Calculated properties

Mg2CdZnTe2Se2 [Pmm2] by r²SCAN0 => energy of mixing from Mg2CdZnTe4 and Mg2CdZnSe4 in the Pmm2 structure 21.38 meV/atom